1. 4H-silicon carbide, point defect Li$_{C}$, 4H polytype, quasi-cubic (k) C site, charge -1, Li relaxed off the site, like an interstitial beside a vacancy, no free-carrier scattering, 1e20 defects/cm³: PBEsol (partly with r2SCAN force constants) + T-matrix and Boltzmann transport (remark: the same calculation in r2SCAN missed its lab check on dopants that give free carriers; the defect's scattering is probably a little low; from a small supercell, whose images affect the defect strongly) average rate of phonon scattering by defects at 2 THz 0.53 ns⁻¹, average rate of phonon scattering by defects at 3 THz 2.9 ns⁻¹, average rate of phonon scattering by defects at 4 THz 11 ns⁻¹, average rate of phonon scattering by defects at 6 THz 160 ns⁻¹, average rate of phonon scattering by defects at 8 THz 190 ns⁻¹, average rate of phonon scattering by defects at 12 THz 190 ns⁻¹
2. monoclinic gallium oxide, point defect Sc$_{Ga}$, octahedral Ga site, neutral, 1e20 defects/cm³: r2SCAN + T-matrix and Boltzmann transport (remark: this method missed its lab check) average rate of phonon scattering by defects at 1.5 THz 0.27 ns⁻¹, average rate of phonon scattering by defects at 2 THz 0.95 ns⁻¹, average rate of phonon scattering by defects at 3 THz 3.9 ns⁻¹, average rate of phonon scattering by defects at 4 THz 13 ns⁻¹, average rate of phonon scattering by defects at 6 THz 16 ns⁻¹